Simulation summary

monoclinic zirconium oxide [P21/c], silicon-vacancy pair (Si_Zr–v_O), charge +1, spin 1/2, on the O site with 3 Zr at a mean 2.09 Å, about C1 symmetry, nucleus: Zr with 6 O at 2.04 to 2.35 Å, 3.82 Å from the atom with the most spin
functional: PBEsol on HSE06 geometries
remark: not checked against measurements; this charge is never the stable one
⁹¹Zr quadrupole coupling constant C_Q: -58.5 MHz